With rev-vdW-DF2, we obtain for the reaction PtF6(g) + 3 (CH3)3CNH2(g) → Pt(s) + 3 CH3C(CH2)NH2(g) + 3/2 C2H4(g) + 6 HF(g) (remark: this method missed its lab check, putting depositions too far uphill) an electronic energy change of the reaction, ΔE of -3.12 eV, a ΔrG at 200 °C, pi = 1 bar for every gas of -8.26 eV, a ΔrG at 300 °C, pi = 1 bar for every gas of -9.24 eV and a ΔrG at 400 °C, pi = 1 bar for every gas of -10.23 eV. With RPBE//rev-vdW-DF2, we obtain for the reaction 1/4 [Al(N(CH3)2)3]2(g) + Cu(P(CH3)3)Cp(g) → Cu(s) + 1/2 Al(N(CH3)2)2Cp(g) + 1/2 CpH(g) + P(CH3)3(g) + 1/2 CH3NCH2(g) (remark: this method missed its lab check, putting depositions too far uphill) an electronic energy change of the reaction, ΔE of 0.51 eV, a ΔrG at 200 °C, pi = 1 bar for every gas of -0.53 eV, a ΔrG at 300 °C, pi = 1 bar for every gas of -0.72 eV and a ΔrG at 400 °C, pi = 1 bar for every gas of -0.91 eV.